Calculated properties

Within DFT (PBEsol), the (010) surface of AlIn2Sc2N5 [Imm2, no. 44] (9.1 Å thin film) is found to have an electron affinity of 3.14 eV.
The (0001) surface of alpha-quartz SiO2 [P3221] (10.9 Å film) was studied in DFT (PBEsol), where its electron affinity equals 4.62 eV. Measurements on SiO2 (amorphous) find an electron affinity of 0.9 eV (300 K, approximate).
Within DFT (PBEsol), the (10-10) surface of Ti2InN3 [P-3m1] (5.3 Å film) is found to have an electron affinity of 4.69 eV.
Within DFT (PBEsol), the (100) surface of HfZrO4 [Pmmn] (5.4 Å film) is found to have an electron affinity of 2.12 eV.
The (100) surface of SnSi3 [Pmma, no. 51] (hydrogen-terminated film, 7.9 Å thick) was studied in RPBE, where its electron affinity equals 3.59 eV.
The (11-20) surface of GaAlAs2 [P3m1] (6.0 Å film) was studied in DFT (PBEsol), where its electron affinity equals 4.59 eV.
Within DFT (PBE), a two-dimensional (2D) nanosheet of GaTe (remark: doubtful) is found to have an electron affinity of 3.88 eV.
Within DFT (PBE), a (001) thin film of NaCl (~14 Å thick, outermost Na replaced by K) is found to have an electron affinity of 0.84 eV.